Simulation summary

Compound, Space group, Case, Method, Remark, Result
α-quartz SiO2, #154, "tin–hydrogen defect pair (Sn_Si–H_i), N↑ − N↓ equivalent to 1 μB at q = 0 and 0 μB at q = -1", DFT-r2SCAN, it has rearranged away from the named sites; such values missed their lab check, FWHM at 0 K of the luminescence from electron capture by a centre of charge 0 0.51 eV
aqueous equilibrium [Ce(H2O)9]⁴⁺ + C10H12N2O8⁴⁻ ⇌ [Ce(C10H12N2O8)(H2O)2] + 7 H2O, -, "ligand, in any protonation state: ethylenediaminetetraacetate", r²SCAN-D4/SMD//B3LYP-D4 with 12 explicit outer waters, the same calculation in ωB97M-V/SMD missed its lab check; the method's mean absolute error on like measurements is 2.9 log units, log stability constant (log₁₀ K) at 25 °C 50.9
WBr5·HN(CH3)2 adduct preceding gas-phase protolysis to W(N(CH3)2)Br4 and HBr, -, calculated as a doublet, PW6B95-D3(BJ)//ωB97X-D3(BJ), not checked against measurements; strong spin-orbit coupling is left out, ΔH_298 with respect to the isolated reactants -119.8 kJ/mol
monoclinic HfO2, -, "magnesium–niobium defect pair (Mg_Hf–Nb_Hf), charge 0, spin 1/2, about C1 symmetry, nucleus: Hf with 7 O at 2.03 to 2.23 Å, 2.17 Å from the atom with the most spin", DD-PBE0 on HSE06 geometries, this charge is never the stable one, ∫(ρ↑ − ρ↓) dV over the atom's Voronoi cell -0.011 electrons